Calculated properties

## In4AlN4As [R3m], +2.4% uniaxial strain along [0001]
r²SCAN results
cell length a: 3.533 angstrom
c: 46.54 angstrom
ρ_calc: 6.112 g/cm³
mean nearest-neighbour (NN) spacing: 2.141 angstrom
shortest Al–neighbor distance in the first coordination shell: 1.880 angstrom
first-shell Al bond distance (max.): 2.108 angstrom

## Sr2UMgO6 [#225]
GGA-PBEsol results
mh* (harmonic average over directions): 2.930 m_e
Voigt–Reuss–Hill shear modulus: 58.52 GPa
Young's modulus (Voigt–Reuss–Hill average): 151.0 GPa
elastic stiffness constant C11: 206.6 GPa
elastic stiffness constant C12: 76.95 GPa

## CuPt-ordered GaP0.5As0.5 [#160], pressure: 0.5 GPa
GFN1-xTB (tight binding) results
cell volume per atom: 23.0 Å³/atom

## ordered Na0.75Li0.25S [#38]
r²SCAN results
heat of formation: -0.95 eV atom⁻¹

## CrMn2Co [#225]
MEAM (force field) results
bulk modulus B0: 166 GPa

## B5AlN4P2 [#146]
GGA-PBEsol results
mh* (harmonic average over directions): 0.742 m_e

## BaSrRu2O6 [#44]
r²SCAN results
average DOS within approximately ±0.2 eV of the Fermi level: 0.247 states/eV per atom
spin polarization around the Fermi energy: -83.17 %
largest single-site spin moment (m_max): 1.408 μ_B

## Cd4Sb2S [#139]
N12 results
cell volume per atom: 27.1 Å³/atom